the reaction Ir(C2H4)2(Cp)* → Ir(cyclo[CCHCHCHCH])(C2H4)2* + H* on Ir(111) precovered with 5.0 O per nm², 1.61 nm² cell by optB88-vdW//rev-vdW-DF2 (remark: the same calculation in rev-vdW-DF2 missed its lab check on clean surfaces' barriers; the barrier may be too low, as DFT didn't follow the whole path; any barrier to entering the layer is left out; no saddle, as the path falls straight to the products) -> apparent activation energy along the proposed path, relative to the reactant in the gas phase -0.96 eV
step SiH(CH₃)₃* → Si(CH₃)₃* + H* on hfac-precovered Ru(0001) (1.3 hfac/nm²), 1.59 nm² cell, hfac: hexafluoroacetylacetonate by optB88-vdW//rev-vdW-DF2 (remark: the same calculation in rev-vdW-DF2 missed its lab check on clean surfaces' barriers; any barrier to entering the layer is left out; no saddle was found on the path) -> apparent activation energy along the proposed path, relative to the reactant in the gas phase -1.40 eV